DFT results

InGaZnO4 (amorphous, low density, 4.75 g/cm³), O atom (bonded to 1 In and 3 Zn; 3.95 Å from the defect) at interstitial H (charge +1; as a hydroxyl; nearest metals In at 2.6 Å, In at 2.7 Å, Zn at 3.0 Å, Zn at 3.6 Å and Zn at 3.8 Å) by r²SCAN (remark: such values missed their lab check; a learned potential made the glass) => quadrupole coupling C_Q of ¹⁷O -1.74 MHz, field-gradient asymmetry η 0.37